Formula & Space group & System & Functional & Remark & Result & experiment \\
\hline
Si$_2$Ge$_3$C & No. 44 & -0.5% biaxial strain in the (001) plane & r2SCAN & - & lowest optical phonon at the zone centre (negative if imaginary) 105.0 cm⁻¹ & - \\
rhombohedral BaTiO$_3$ & - & - & HSE06+BSE & - & binding energy of the lowest direct exciton 0.529 eV; energy of the lowest bright exciton 3.894 eV; refractive index at 589 nm with excitons 2.398 & BaTiO3 (perovskite, P4mm): refractive index 2.4 \\
TaZrS$_3$Te & No. 156 & - & rVV10 & doubtful & density of states within about 0.2 eV of the Fermi level 0.605 states/eV per atom & - \\
MgScCu$_3$Ag & No. 160 & - & r2SCAN & - & density of states within about 0.2 eV of the Fermi level 0.508 states/eV per atom & - \\
HfNb$_3$PdIn & No. 1 & - & PBEsol & - & density of states within about 0.4 eV of the Fermi level 0.767 states/eV per atom; shear modulus (Hill average) 50.76 GPa; Young's modulus (Hill average) 137.3 GPa; highest zone-centre vibration of the computed cell 228.0 cm⁻¹; Poisson's ratio (Hill average) 0.352; longitudinal speed of sound in a polycrystal 4.606 km/s & - \\
CaPdRuGe2 & I-4m2 & - & HISS & - & density of states within about 0.2 eV of the Fermi level 0.216 states/eV per atom & - \\
LaCuGa2Al & Imm2 & on the lattice of LaPtGa2Al & r2SCAN & - & mean distance to the nearest neighbour 2.626 Å; mean distance from the Cu site to its 5 nearest neighbours 2.484 Å & - \\
Cs$_2$SrZnI$_2$Br$_4$ & No. 139 & - & r2SCAN & - & volume 39 Å³ per atom & - \\
V3In & Pm-3n & - & PBEsol & - & formation energy 0.1 eV per atom & - \\
NbNiCo4 & F-43m & on the lattice of NbIrCo4 & LDA (VWN) & - & magnetic moment 0.7 μB per atom & - \\
K$_2$Ti$_2$O$_5$ & No. 12 & - & PBEsol+DMFT & - & largest lasting moment of a d shell in the paramagnet 0.054 μB; largest instantaneous moment of a d shell 1.213 μB & - \\
CaLiAs & No. 139 & - & OFR2 & - & formation energy -1.0 eV per atom & - \\
CdGePAs & No. 160 & - & r2SCAN & - & volume 25 Å³ per atom & - \\
FeZnSn$_2$O$_6$ & No. 146 & - & PBEsol & - & volume 11 Å³ per atom & - \\
CoNi$_5$ & No. 10 & - & PBEsol & - & calculated band gap 0.0 eV & - \\
NaAgSe & No. 67 & - & r2SCAN & doubtful: it relaxed to a cell whose proportions differ from the given one's by over 8% & formation energy -0.7 eV per atom & - \\